Computed values

Iron replacing lanthanum in hexagonal lanthanum oxide [P3̄m1] (charge +2, spin 7/2, about Cs symmetry, nucleus: La with 7 O at 2.33 to 2.71 Å, 5.87 Å from the atom with the most spin, mean of 2 alike) was studied in PBEsol on HSE06 geometries (remark: hardly checked against measurements for such a metal; not a gapped ground state in this method; the isotropic part lacks core polarization), where its isotropic hyperfine constant a_iso of ¹³⁹La equals -1.61 MHz and its b(¹³⁹La) (A∥ = a_iso + 2b) equals 3.56 MHz.